{"compound": "MoP2", "space_group": "C2/m, monoclinic", "method": "MS0", "volume [Å³/atom]": 15}
{"compound": "Y2Cu2In", "space_group": "Immm", "method": "HISS", "volume [Å³/atom]": 21}
{"compound": "KHCl2", "space_group": "R-3m", "method": "r2SCAN+D3(BJ)", "volume [Å³/atom]": 30}
{"compound": "GaAlN2", "space_group": "P4/mmm, tetragonal", "system": "(100) biaxial strain, ε = -2%", "method": "PET-MAD-S 1.6 (machine-learned potential)", "volume [Å³/atom]": 9}